The reaction Ru(chd)(CO)3 → Ru(chd)(CO)2* + CO (Ru(chd)(CO)3 = tricarbonyl(1,3-cyclohexadiene)ruthenium) at a full inhibitor layer of trimethoxy(propyl)silane (bound by Si(nPr)(OMe)3 + H* → SiC5H13O2* + CH4O; 2.8 per nm²), less one molecule per cell, on amorphous SiO2 with 4.1 OH per nm² (1.45 nm² cell, gas at 10 Pa) was studied in transition-state theory on ωB97M-V//r2SCAN+rVV10 (remark: not checked against measurements; an unconfirmed saddle; one patch of a glass that a learned potential made; the slab has a lower form; with estimated vibrations), where its E_a(from adsorbed state, 250 °C) in the Arrhenius rate law equals 1.43 eV, its log k (base 10, k in s⁻¹) for the surface reaction from the adsorbed state at 250 °C equals -1.2, its log10(k_rev/s⁻¹) at 250 °C equals 9.3 and its log10 of the reactive sticking probability at 250 °C equals -13.0.